Calculated properties

crystal	space group	case	theory	result	lab value
TaVCrC	P$\bar{3}$m1	-	PET-OMat-S (machine-learned potential)	elastic constant C$_{11}$ 236.2 GPa; elastic constant C$_{12}$ 261.1 GPa; elastic constant C$_{13}$ 126.3 GPa; elastic constant C$_{33}$ 309.7 GPa; elastic constant C$_{44}$ 2.82 GPa	-
HfV$_4$S$_5$Se$_5$	P3m1	under 4 GPa	PBE+D3(BJ)	unit-cell edge length a 3.276 Å; lattice parameter c 27.60 Å; mass per unit volume 6.067 g/cm³; ⟨d$_{NN}$⟩ 2.421 Å; shortest S–X distance (X in the first shell) 2.338 Å; distance from S to its farthest first-shell neighbor 2.356 Å	-
IrNi$_3$Si$_8$	R$\bar{3}$m	(0001)-plane biaxial strain: -2.4%	PET-MAD-S 1.6 (machine-learned potential)	energy difference ΔE with respect to the unstrained lattice 14.51 meV atom⁻¹; average in-plane stress (tensile positive) -7.326 GPa	-
wurtzite cadmium sulfide	-	-	PBE	computed lowest direct bandgap 1.106 eV	band gap 2.4 eV (greenockite)